| Formula | Symmetry | Case | Method | Remark | Result |
|---|---|---|---|---|---|
| TaNb2SnC2 (10-12) | P63/mmc, #194 | - | r2SCAN meta-GGA | - | vacuum work function 3.7 eV |
| MnVO4 | I41md, #109 | - | r2SCAN+U | - | oxygen evolution overpotential η 0.97 V; reaction Gibbs energy ΔG of the OH-to-O step 2.20 eV; Gibbs free energy of OH adsorption 1.35 eV; abs(ΔG_O* − ΔG_OH* − 1.6 eV) 0.60 eV |
| La2O2Te (lanthanum oxytelluride) | I4/mmm, #139 | - | BEEF-vdW | - | net magnetic moment μ 0.0 μB per atom |
| Sc4CuAu3 | Im-3m, #229 | neutral Cu vacancy | r2SCAN meta-GGA | - | total magnetic moment difference (cell with one vacancy minus perfect cell) 0.00 μB |
| Zn2PbSi6As8 | P4332, #212 | neutral Zn vacancy | r2SCAN meta-GGA | - | total magnetic moment difference (cell with one vacancy minus perfect cell) 0.00 μB |
| Be4ON2 | Fd-3m, #227 | - | HSE06 hybrid DFT | - | calculated smallest valence-to-conduction band separation at the same k-point 3.35 eV |
| CsRbPbS3 (1-20) | P-1, #2 | - | r2SCAN meta-GGA | - | E_vac − E_VBM 5.4 eV |
| Ti3AlGeSi4 | I41/amd, #141 | - | r2SCAN meta-GGA | - | mean atomic volume 15 A^3/atom |
| LiMg14InSeS15 | P2/m | - | evGW0 | - | calculated band gap Eg 3.7 eV |
| AlCrO3 | P63/mmc, #194 | - | HSE06 hybrid DFT | - | ΔHf -2.7 eV/atom |
| Ba12Ni2Bi5Te | Pm, #6 | - | r2SCAN+rVV10 | - | net magnetic moment μ 0.1 μB per atom |
| gamma-indium(II) selenide (11-20) | R3m, #160 | - | r2SCAN meta-GGA | - | surface energy 0.6 J m⁻² |
| Cs2Cu2HgSeS2 | Cmcm, #63 | - | r2SCAN+rVV10 | - | net magnetic moment μ 0.0 μB per atom |
| NaSrCaHf2TaO9 | Pnma, #62 | - | HSE06 hybrid DFT | - | calculated band gap Eg 5.2 eV |
| Dy10TiSi9O34 | Cm | - | HSE06 hybrid DFT | 4f levels left out | calculated band gap Eg 5.0 eV |
| TiSi6(BH4)4F24 | C2, #5 | - | HSE06 hybrid DFT | - | calculated smallest valence-to-conduction band separation at the same k-point 4.95 eV |